| Formula | Case | Functional | Remark | min. Mo-Mo bond distance [Å] | d<sub>max</sub>(Mo–Mo) [Å] | Bond length between surface Mo and adsorbate O [Å] |
|---|---|---|---|---|---|---|
| bare Mo(110) | surface Mo atom (bonded to 10 Mo, and to O of the adsorbate; level with the adsorbate-free surface's top heavy atom; one of 2 alike) beside intact adsorbed AlMe2(OiPr), coverage 0.89 per nm² | r2SCAN+rVV10 | at best metastable, as a reacted form is lower | 2.67 | 3.24 | 2.22 |